DFT results

HfO$_2$ + 3.12 at.% Sr (cation basis), orthorhombic Pbca, antipolar, with 1.56% of O sites empty to balance the dopant charge, epitaxial constraint: polar phase (111), biaxial strain -2%, orientation of lowest energy for this phase, 1 SQS, Hf$_{31}$SrO$_{63}$
functional: HSE06 on r2SCAN+rVV10 geometries
remark: not checked against measurements
energy relative to the polar Pca21 film: -24.1 meV per formula unit

amorphous InGaZnO4 of low density (4.75 g/cm³), In atom (bonded to 4 O; 2.13 Å from the defect) at an O vacancy holding one H (charge +1; as H on metal; the missing O was bonded to 2 In and 1 Ga; nearest metals Ga at 1.7 Å, In at 2.1 Å, Zn at 3.3 Å, In at 3.4 Å and In at 3.6 Å)
functional: HSE06 on r2SCAN geometries
remark: such values missed their lab check, which had only other elements; a learned potential made the glass; includes a lasting rearrangement of the glass; the sign means little, as η is near 1
quadrupole coupling C_Q of ¹¹⁵In: -405 MHz

wurtzite GaN [P6$_3$mc], Au$_{Ga}$, defect charge of -2
functional: r2SCAN
remark: such values missed their lab check, which had only other elements
initial-state Ga 2p binding-energy shift from the perfect crystal (mean over 3 atoms 3.1 Å from the defect's centre): -0.87 eV
initial-state Ga 2p binding-energy shift from the perfect crystal (mean over 6 atoms 3.2 Å from the defect's centre): -0.94 eV
initial-state Ga 2p binding-energy shift from the perfect crystal (mean over 2 atoms 3.3 Å from the defect's centre): -0.94 eV

cyclo[CH2CH2CH2CH2CH2CH2] adsorbed on Mo(111)
functional: RPBE//rev-vdW-DF2
remark: the same calculation in rev-vdW-DF2 missed its lab check
adsorption energy (negative if bound): 0.30 eV
formation energy (against CH4(g) and H2(g)): 5.02 eV

a-Ga-Zn-O (cation ratio Ga:Zn = 2:1), O atom (neighbours Ga at 1.81 Å (which has 4 O), Ga at 1.86 Å (3 O), Zn at 1.98 Å (5 O); 2.92 Å from the defect) at an O vacancy (charge +1; the missing O was bonded to 2 Ga and 2 Zn; nearest metals Ga at 1.8 Å, Zn at 2.1 Å, Ga at 2.4 Å, Zn at 2.5 Å and Ga at 3.4 Å)
functional: r2SCAN
remark: not checked against measurements; a learned potential made the glass; this form is never the stable one in HSE06
isotropic ¹⁷O hyperfine coupling: -51.6 MHz
principal ¹⁷O hyperfine value (smallest in size): -40.9 MHz
principal ¹⁷O hyperfine value (middle in size): -41.4 MHz
principal ¹⁷O hyperfine value (largest in size): -72.5 MHz

gaseous Ru(Me-amd)2(CO), name: carbonylbis(N,N'-dimethylacetamidinato)ruthenium
functional: ωB97X-D3(BJ)
Hirshfeld charge on the Ru atom: 0.47 e
Hirshfeld charge on each N,N'-dimethylacetamidinato ligand: -0.16 e
Hirshfeld charge on the carbonyl ligand: -0.14 e

dissociation of an isolated CuCl(PF$_3$) molecule into Cu(PF$_3$) and Cl⁻ upon capture of a free electron
functional: B2GP-PLYP-D3(BJ)//ωB97X-D3(BJ)
remark: not checked against measurements
thermochemical threshold energy at 0 K: 1.52 eV

pristine Cu(111), reaction HfCp(NMe2)3 → Hf(C5H5)(NMe2)2* + NMe2* (HfCp(NMe2)3 = (cyclopentadienyl)tris(dimethylamido)hafnium) at a full inhibitor layer of pivalic acid (bound by tBuCOOH → C5H9O2* + ½ H2; 3.4 per nm²), at a gas pressure of 10 Pa, in a 1.48 nm² simulation cell
functional: transition-state theory on optB88-vdW//r2SCAN+rVV10
remark: not checked against measurements; a structure isn't fully relaxed; from a constrained structure, not a true saddle; the inhibitors move aside, over an unknown barrier; with estimated vibrations
log10 of the rate constant of the reaction from the adsorbed state in s⁻¹ (250 °C): -25.5

amorphous SiO2 with 4.1 OH per nm², (cyclopentadienyl)tris(dimethylamido)zirconium adsorbed, 1.45 nm² cell, gas at 10 Pa
functional: transition-state theory on rev-vdW-DF2//r2SCAN+rVV10
remark: not checked against measurements; one patch of a glass that a learned potential made; the slab has a lower form
log10 of the equilibrium fractional coverage by the intact molecule, ignoring reactions (250 °C): -6.3

single In impurity atom in a borosilicate glass of composition four B to 15 Si, q = +1 e, Fermi level in mid-gap, arithmetic mean over the global-minimum sites of the cells
functional: DD-PBE0 on r2SCAN geometries
remark: not checked against measurements; the glass is a bond-switching model
solution energy (against a free In atom): -2.29 eV

chlorinated monoclinic HfO$_2$(-111) surface at a Cl coverage of 9.2 nm⁻², reaction Hf* + 4 Cl* + 4 Hacac(g) → Hf vacancy + Hf(acac)4(g) + 4 HCl(g) at a top Hf atom (originally bonded to 4 O and 3 Cl), surface area of 1.31 nm² per cell
functional: ωB97M-V//r2SCAN+rVV10
remark: r2SCAN+rVV10 missed its lab check on which materials etch; includes the strain of a crowded layer; may include a rearrangement of the surface
overall reaction energy per atom removed: 0.57 eV

oxidation of the Ge–Si bond in the SiGe cluster model Ge(SiH$_3$)(OH)$_2$-SiH$_3$ by HO$_2$⁻ in water, 3 additional explicit water molecules, 1 M etchant, stepwise oxidation, alternative to the lowest pathway found
functional: ωB97M-V/C-PCM//B3LYP-D4
remark: this method missed its lab check; ωB97M-V's barriers for Ge and SiGe are far above those from measured etch rates
Gibbs energy barrier at 25 °C (largest rise from the reactants or any minimum reached first): 19.1 kJ/mol

anatase TiO2 with 1 Y for Ti and 1 Cl for O in 16 formula units, lowest arrangement found, stress-free, space group Pm, the ideal anatase cell's axes a ≤ b
functional: PBEsol
remark: the same calculation in PBEsol on the r2SCAN+rVV10 structure missed its lab check
optical permittivity along a: 6.43
optical permittivity along b: 6.41
optical permittivity along c: 6.05

sublimation 1/2 Cu2(C15H28N3)2(s) → CuC15H28N3(g) (C15H28N3 has SMILES CN(C)C(=NC1CCCCC1)[N-]C1CCCCC1), molecular crystal, sp. gr. P-1, Z(primitive) = 2
functional: r2SCAN+rVV10//rev-vdW-DF2
remark: the same calculation in rev-vdW-DF2 missed its lab check on differences between like compounds
static sublimation energy (no vibrations): 345.1 kJ/mol
sublimation enthalpy at 298 K (estimated as the static energy minus 2RT): 340.1 kJ/mol

Si(100)-(2×1), with one Cl on each dimer atom, etch step (*Si)2SiCl2 + Cl(g) → (*Si)SiCl3 + *Si• (Cl• breaking the Si-Si back bond; once the site has reacted with 1 Cl2), 1.18 nm² cell
functional: r2SCAN+rVV10
remark: this method missed its lab check on barriers; includes the strain of a crowded layer; semilocal DFT tends to lower or remove radicals' barriers; the path was followed in a higher electronic state; the saddle may be that of another motion
activation barrier (from the adsorbed state): 0.12 eV
reverse barrier: 2.31 eV

second transition state in the aqueous cleavage of the Ge-Ge bond of Ge(GeH3)3-GeH3 (a cluster model of germanium) by F⁻, 3 further explicit waters, etchant at 1 mol/L, direct path with no adduct; at this point: Ge-O forms and H transfer
functional: ωB97M-V/SMD//B3LYP-D4
intrinsic atomic orbital charge on the central Ge: 0.46 e
intrinsic atomic orbital charge on the leaving Ge: -0.11 e
Ge-O Wiberg bond order (forming bond): 0.35

intermetallic Hf$_2$Be$_{17}$ [R-3m], r2SCAN-optimized geometry
functional: r2SCAN + Boltzmann transport with a constant relaxation time
remark: this method missed its lab check on Hall coefficients for a constant mean free path
ordinary weak-field Hall coefficient at 295 K (negative if electron-like) (field along a): 2.92 ×10⁻¹⁰ m³/C
ordinary weak-field Hall coefficient at 295 K (negative if electron-like) (field along c): 2.06 ×10⁻¹⁰ m³/C
ordinary weak-field Hall coefficient at 295 K (negative if electron-like) (averaged over directions): 2.63 ×10⁻¹⁰ m³/C

isolated neutral As–Au atom pair, lowest state found, head-on (180° c.m. scattering), c.m. energies
functional: scalar-relativistic Hartree-Fock
remark: not checked against measurements
distance of closest approach (at 1 eV): 1.999 Å
distance of closest approach (at 3 eV): 1.865 Å
distance of closest approach (at 10 eV): 1.654 Å
distance of closest approach (at 30 eV): 1.426 Å
distance of closest approach (at 100 eV): 1.165 Å
distance of closest approach (at 300 eV): 0.929 Å

O/Al(110) with 17.8 O atoms nm⁻² adsorbed on the originally clean surface, removal of one surface atom as AlO(g), surface area of 0.90 nm² per cell
functional: r2SCAN+rVV10
remark: not checked against measurements; a rebuilt layer, which a real surface needn't reach; an upper bound
removal energy (at the easiest site found, with any ligands taken from the surface): 7.34 eV

amorphous phase of ZrO$_2$, reaction Zr-O + NH3 → Zr-NH2 + H-O of one molecule with one Zr-O bond, scission of a representative 2.05 Å bond, with 7 O around the attacked zirconium and 3 Zr around the leaving oxygen, whose other bonds lie 98° and 140° from it
functional: rev-vdW-DF2 on r2SCAN+rVV10 geometries
remark: the same calculation in r2SCAN+rVV10 missed its lab check on reaction energies; a learned potential made the glass; other bonds change too; the search is unsure in glasses with a metal; the attacked bond doesn't fully break; includes a lasting rearrangement of the glass
reaction energy (from the free gas and the empty glass, negative if favourable): 2.01 eV

HfO$_2$:Al,Nb (6.25 and 6.25 cat%, respectively) in the monoclinic P21/c phase, epitaxial constraint: polar phase (001), biaxial strain -2%, orientation of lowest energy for this phase, 1 SQS, Hf$_{28}$Al$_2$Nb$_2$O$_{64}$
functional: PBEsol
remark: not checked against measurements
mean static permittivity (at fixed strain): 18.6
static permittivity normal to the film (at fixed strain, with its long axis along the film's normal and its twofold axis in the film's plane): 15.8
mean optical permittivity: 5.07
lowest principal static permittivity (at fixed strain): 15.4
middle principal static permittivity (at fixed strain): 20.0
highest principal static permittivity (at fixed strain): 20.3

amorphous In-Ga-Zn oxide (In:Ga:Zn = 1:4:1), O atom (bonded to 1 In and 2 Ga; 3.47 Å from the defect) at an O vacancy holding two H (charge 0; as two H on metals; the missing O was bonded to 1 In and 2 Ga; nearest metals Ga at 2.1 Å, Ga at 2.4 Å, In at 2.5 Å, Ga at 2.9 Å and Ga at 3.3 Å)
functional: r2SCAN
remark: such values missed their lab check; a learned potential made the glass
quadrupole coupling C_Q of ¹⁷O: 3.85 MHz
field-gradient asymmetry η: 0.64

a-In-Ga-O (cation ratio In:Ga = 1:5), Ga atom (neighbours O at 1.82, 1.90, 1.97 and 1.98 Å; H at 1.74 Å; nearest metal Ga at 2.79 Å; 1.74 Å from the defect) at interstitial H (charge -1; as H on metal; nearest metals Ga at 1.7 Å, In at 2.0 Å, Ga at 3.1 Å, Ga at 3.2 Å and Ga at 3.2 Å)
functional: r2SCAN ΔSCF
remark: not checked against measurements; a learned potential made the glass; usually not the lowest form at this charge; includes a lasting rearrangement of the glass; without the cell's charged background, about 0.2 eV higher per unit of positive charge
core-level Ga 2p binding-energy shift (relative to its element's mean in the defect-free film): -0.52 eV

Ta(NH)Cl$_4$* dissociation to TaNCl$_4$* + H* over ε-TaN(10-11) with N termination
functional: r2SCAN+rVV10//rev-vdW-DF2
remark: this method puts whole depositions too far uphill; a bond is so stretched that an adsorbate may be little more than its pieces
reaction energy (each species adsorbed separately): 0.34 eV

cyclo[C(CH3)CH2CH2CH2CH2] adsorbed on Pt(111)
functional: RPBE//rev-vdW-DF2
remark: the same calculation in rev-vdW-DF2 missed its lab check
formation energy (against CH4(g) and H2(g)): 5.95 eV

Sn-doped 4H-SiC (P6₃mc, 3.0×10²¹ cm⁻³, 6.25% of C sites substituted), periodic supercell, dopant charge state q = 0, h site next to 4 Si, undoped r2SCAN cell parameters, site point group 3m, SOC not included
functional: r2SCAN
remark: not checked against measurements; another form is close in energy, and other methods may prefer it; the doped cell is a semimetal
shift of the valence band edge on doping (aligned at the host's cores): -0.339 eV
spectral weight kept by the valence band edge: 69 %
share of the valence band edge on Sn: 0.5 %

Be-substituted rocksalt MgO (4 Be_Mg per 16-f.u. cell), one quasi-random cell, (001) film at 0% biaxial strain, space group P1, pseudocubic axes a ≤ b, single domain at 0 K and fixed strain
functional: r2SCAN+rVV10 with PBEsol's Born charges and ε∞
remark: not checked against measurements; r2SCAN+rVV10 missed a lab check of how strain shifts anatase's soft mode; r2SCAN+rVV10 misses the rise in permittivity seen in real (Be,Mg)O films
polarization induced by 1 MV/cm (normal to the film, in the softer sense): 0.79 μC/cm²
energy density stored at 1 MV/cm (normal to the film, in the softer sense): 0.40 J/cm³

amorphous 3:1:2 indium-gallium-zinc oxide, O atom (bonded to 4 In at 2.08 to 2.28 Å), pristine structure from quench run 5
functional: r2SCAN with semicore states
remark: such values missed their lab check; a learned potential made the glass
quadrupole coupling C_Q of ¹⁷O: 2.79 MHz

hexagonal ZnO (P63mc) with Lu substituting for 6.25% of the Zn atoms (2.6×10²¹ cm⁻³), periodic dopants in the neutral charge state, lattice vectors of the r2SCAN-relaxed undoped host, spin-orbit effects omitted
functional: TASK on r2SCAN geometries
remark: not checked against measurements
shift on doping of the lowest level into which the valence band edge splits: -0.609 eV
spectral weight of the lowest level into which the valence band edge splits: 9 %
shift on doping of the second-lowest level into which the valence band edge splits: 0.001 eV
spectral weight of the second-lowest level into which the valence band edge splits: 76 %

coherently strained Ti on Ta(110)
functional: RPBE
remark: the same calculation in r2SCAN+rVV10 missed its lab check on wetting
energy per atom to add monolayer 1 from the unstrained bulk metal (negative if it wets): -0.23 eV
energy per atom to add monolayer 2 from the unstrained bulk metal: 0.05 eV
energy per atom to add monolayer 3 from the unstrained bulk metal: 0.05 eV
change in surface energy from the first monolayer, against the bulk metal: -0.46 J/m²
binding energy per atom of the first monolayer against free atoms (positive if bound): 5.04 eV
energy per atom to bury the first monolayer under the substrate's top layer: 0.36 eV

P42/nmc tetragonal Hf$_{0.5}$Zr$_{0.5}$O$_2$, Sc on 6.25% of cation sites, compensating O vacancies on 1.56% of O sites, epitaxial constraint: polar phase (111), biaxial strain +1%, orientation of lowest energy for this phase, 1 SQS, Hf$_{15}$Zr$_{15}$Sc$_2$O$_{63}$
functional: PBEsol
remark: the same calculation in r2SCAN+rVV10 missed its lab check
energy relative to the polar Pca21 film: 30.7 meV per formula unit

bare Ru(0001), surface Ru atom (bonded to 9 Ru, and to N of the adsorbate; 0.1 Å above the adsorbate-free surface's top heavy atom; one of 2 alike) beside reacted SiH(NMe2)3 (split into C6H18N3Si (on Ru) and H (on Ru)), coverage 0.99 per nm²
functional: r2SCAN+rVV10
remark: other products may be lower
shortest bond length Ru-Ru: 2.61 Å
longest bond length Ru-Ru: 2.81 Å
bond length Ru-N (to the adsorbate): 2.24 Å